Computed values

| crystal | symmetry | case | method | remark | result |
|---|---|---|---|---|---|
| alpha-zinc diphosphide | P4$_{3}$2$_{1}$2, No. 96 | P-site Si, Wyck. 8b, frac. coords. 0.18 0.7 0.44 | r2SCAN with HSE06 band edges | further charges may be stable | ZPL of the conduction-band-to-defect transition (initial charge state 0) 1.34 eV; relaxation energy for electron capture in charge state 0 0.15 eV; ⟨ħω⟩ (e⁻ capture, initial q = 0) 35 meV; Huang–Rhys factor (lower bound) for electron capture in the 0 charge state 4.4; classical barrier for nonradiative electron capture in the 0 charge state 2.32 eV; luminescence peak if a centre of charge 0 captures an electron radiatively 1.19 eV |
| MgHg4S5 | I-4m2 | Hg vacancy, site 4e at 0 0 0.2 | r2SCAN+rVV10 with HSE06 band edges | further charges may be stable | E$_{ZPL}$ (hole capture, initial charge +3) 0.54 eV; relaxation energy E$_{rel}$ (hole capture, initial charge +3) 0.99 eV |